PET-OMat-S (machine-learned potential) predicts that MnFeCo6 (space group P4/mmm) has a shear modulus (Hill average) of 82.60 GPa, a Young's modulus (Hill average) of 191.0 GPa, an elastic constant C11 of 147.7 GPa, an elastic constant C12 of 62.99 GPa, an elastic constant C13 of 64.09 GPa and an elastic constant C33 of 156.8 GPa. PBE predicts that GeSi2O6 (space group C2) (+2.4% biaxial strain in the (001) plane, other dimensions held) (remark: doubtful) has a hole mass (harmonic mean over directions) of 3.785 m_e. rSCAN gives rhombohedral strontium lanthanum iron oxide SrLa2FeO6 (space group R-3) (remark: doubtful: it includes the strain energy of another functional's geometry) an energy of formation of -2.78 eV per atom. PBE+D3 gives monoclinic ordered Si2.5Ge0.5N4 (space group Pm) (+1% biaxial strain in the (001) plane) a mean electron mass of 0.52 electron masses.